titanium platinum nickel silicide (Ti3Pt2NiSi3) in P3m1 (-2% uniaxial deformation along [11-20]) was studied in B3PW91, where its computed smallest direct gap equals 2.194 eV. TiMoCo8Al2 intermetallic in P3m1 was studied in r²SCAN (remark: doubtful), where its lowest optical phonon at the zone centre (negative if imaginary) equals 55.80 cm⁻¹. lead zinc telluride (Pb3ZnTe4) in P-43m was studied in vdW-DF-C09, where its formation energy equals -0.07 eV/atom. F2O3S2Si in P3121 was studied in r2SCAN+D3(BJ), where its formation energy equals -1.48 eV/atom. CO2 in R-3c (at 1 GPa) was studied in rVV10 (remark: doubtful), where its hole mass (harmonic mean over directions) equals 4.053 m_e. Pd4NiCuGa2 intermetallic in P4/mmm was studied in HSEsol, where its density of states within about 0.2 eV of the Fermi level equals 0.292 states/eV per atom. CdLaAu2Zn2 intermetallic in P-3m1 ([11-20] axis strained by +2.25%, remaining dimensions unchanged) was studied in GGA-PBEsol, where its density of states within about 0.2 eV of the Fermi level equals 0.547 states/eV per atom, its energy relative to the unstrained cell equals 4.918 meV/atom and its uniaxial stress, positive in tension equals 3.244 GPa. manganese carbide (Mn2C) in Pnnm (-0.8% uniaxial deformation along [010]) was studied in MACE-MPA-0 (machine-learned potential), where its energy relative to the unstrained cell equals 0.378 meV/atom and its uniaxial stress, positive in tension equals -1.648 GPa. Within GGA-PBEsol, BeCd3SSe3 in P3m1 is found to have a bulk modulus of 56 GPa. TmIn3 intermetallic in Pm-3m was studied in DFT-LDA, where its magnetic moment equals 0.29 μB/atom. titanium vanadium chromium nitride (TiVCr2N4) in Pmmm was studied in r²SCAN, where its magnetic moment equals 0.88 μB/atom. gadolinium indium chloride (GdInCl6) in C2/c was studied in HSE06+D3(BJ), where its computed band gap equals 4.90 eV. Within TASK, F3GeH in P63 (P = 8 GPa) is found to have a hole mass (harmonic mean over directions) of 2.302 m_e. rubidium silver chloride (RbAg3Cl6) in Cmmm was studied in r²SCAN, where its formation energy equals -0.90 eV/atom. platinum silicide (Pt7Si) in Fm-3m was studied in OFR2, where its volume equals 14.8 Å³/atom. zirconium titanium chromium sulfide (Zr2TiCrS8) in P-3m1 was studied in MS0, where its density of states within about 0.4 eV of the Fermi level equals 0.203 states/eV per atom, its spin polarisation near the Fermi level equals 52.66 % and its largest spin moment on one atom equals 2.789 μB. Within HSE, SrPb3Zr2S4Te4 in Amm2 is found to have a computed band gap of 0.80 eV. Cu2GeHgTe4 in C2 was studied in r²SCAN, where its energy relative to the I-42m order equals 14.51 meV/atom. Within SCAN+rVV10, Ir2Rh3Ag in P3m1 (-1.5% uniaxial strain along [0001]) is found to have a volume of 14.0 Å³/atom. Within PBEsol+SOC, MnPtCu2 intermetallic in P4/mmm is found to have a computed band gap of 0.00 eV. aluminum gallium arsenide (Al4GaAs5) in I-4 was studied in r²SCAN, where its computed band gap equals 1.80 eV. Within r²SCAN, Ni2PdSn in Ama2 (at 4 GPa) is found to have a computed band gap of 0.00 eV. Within r²SCAN, CdMgSSe in R3m (-0.75% uniaxial deformation along [0001]) is found to have an energy relative to the unstrained cell of 0.304 meV/atom and a uniaxial stress, positive in tension of -0.504 GPa. Within vdW-DF2, GeCO4 in I-4 (remark: doubtful) is found to have a hole mass (harmonic mean over directions) of 4.115 m_e.